DFT results

* AlV2O4 (Fd-3m, #227): r2SCAN strain at the best match to Fe(001) that keeps its symmetry 1.7 %, smallest cell that fits Fe(001) within 2% 33 Å², strain at the best simple match to Fe(001) that keeps its symmetry 1.7 %, strain at the best simple match to Fe(001) 1.7 %